DFT results

Formula & Space group & System & Method & Remark & Result \\
\hline
H-covered 4H-SiC(11-20) & - & reaction Al(CH3)3(g) + H* → Al(CH3)2* + CH4(g) (exchange with a surface group; the two bonds swap partners) at a surface Si atom, 1.07 nm² cell & r2SCAN+rVV10 & its k-points omit Γ, so the gap may be too wide & slab HOMO energy vs. vacuum before reaction -5.60 eV; vacuum-referenced LUMO level of the slab prior to the reaction -1.64 eV; slab HOMO energy vs. vacuum after reaction (any gas-phase product removed) -5.38 eV \\
TS of the silylation BBr$_3$(g) + SiHCl$_3$(g) → BBr$_2$SiCl$_3$(g) + HBr(g) & - & singlet path & ωB97X-D3(BJ) & - & absolute value of the imaginary frequency 692 cm^-1; B–H bond length (additional bond between the reactants) 1.42 Å; B-H MBO (additional reactant–reactant bond) 0.23; sum of Hirshfeld charges on the atoms of the first reactant -0.10 e \\
wurtzite ZnO & P63mc & interstitial Fe, charge +2, 4 unpaired electrons, no free-carrier scattering, 1e20 defects/cm³ & HSE06 (partly with r2SCAN force constants) + T-matrix and Boltzmann transport & the same calculation in r2SCAN missed its lab check on dopants that give free carriers; the defect's scattering is probably a little low; leaves out scattering by the defect's spin or reorientation; the longest shear waves are probably too slow & average phonon-defect scattering rate at 0.5 THz due to force-constant changes only 0.063 ns⁻¹; average phonon-defect scattering rate at 1 THz due to force-constant changes only 1.3 ns⁻¹ \\
cubic lanthanum(III) oxide & Ia$\bar{3}$ & Pt$_\text{i}$ defect & r2SCAN & - & Bader charge of the Pt atom in charge state +4 1.33 e; Bader charge of the Pt atom in charge state +2 0.65 e; Bader charge of the Pt atom in charge state 0 -0.19 e \\
reaction Ir(CH2CHCHCH2)(Cp)* → Ir(Cp)* + CH2CHCHCH2* on Ir(111) precovered with 7.4 O per nm² & - & 1.61 nm² cell & harmonic transition-state theory on r2SCAN+rVV10//rev-vdW-DF2 & the same calculation in rev-vdW-DF2 missed its lab check on clean surfaces' barriers; DFT didn't follow the whole path; may be too fast, as any rise to the separated fragments isn't counted & log10 k$_{fwd}$ (s⁻¹) at 200 °C 1.8; log10 k$_{fwd}$ (s⁻¹) at 300 °C 3.9; log10 k$_{fwd}$ (s⁻¹) at 400 °C 5.3; log10 of the reactive uptake coefficient at 300 °C, excluding site blocking by the layer -1.5 \\
nickel monoaluminide & Pm$\bar{3}$m & cleavage fracture on a (110) plane decorated with Cu_Ni substitutional defects, 2.16 Cu per nm² or 1 per 4 primitive cells of the plane, neutral cell, cut between atomic planes 2.02 Å apart, with Ni and Al outermost on both sides & r2SCAN & - & unrelaxed E$_{sep}$ (opening δ = 2.2 Å) 3.374 J/m²; unrelaxed W$_{sep}$ at large separation 3.606 J/m² \\
fluorinated monoclinic HfO2(001), with 7.6 bridging F per nm² & - & surface Hf atom (bonded to 4 O and 2 F, and to S of the adsorbate; 1.0 Å below the adsorbate-free surface's top heavy atom) beside intact adsorbed EtSH, coverage 0.95 per nm² & PBEsol ΔSCF on r2SCAN+rVV10 geometries & its lab check passed, but had no case like this; one of several forms of this termination; the surface is metastable, as it has a lower form; less sure for a transition metal in a compound & Hf 4f7/2 binding energy shift relative to the substrate peak -0.02 eV \\
clean Si(100)-p(2×2) with buckled dimers & - & gain peak (mostly the antisymmetric C-H stretch of CH3 bonded to N; the higher in wavenumber of 2 such) in the infrared difference spectrum (after less before, reacting groups only, field normal to the surface, 20 cm-1 line width) of the step HfCp(NMe2)3 → Hf(C5H5)(NMe2)2* + NMe2*, 1.2 nm² cell & r2SCAN+rVV10 & not checked against measurements; the product may have lower forms & infrared intensity per cell of a single line as high as the gain peak 1.3 km/mol \\